Calculated properties

HSE06 (relaxed in HSE06) predicts that F interstitial in amorphous InGaZnO4 (at a site where it rests at charge -1 as a fluoride ion, with F bonded to Ga at 2.02 Å, In at 2.22 Å, Zn at 2.29 Å, Fermi level at the conduction band minimum, against ½F2) (remark: a learned potential made the glass; not checked against measurements; one site in one model) has a defect formation energy E^f[X^q] for q = -1 of -2.74 eV.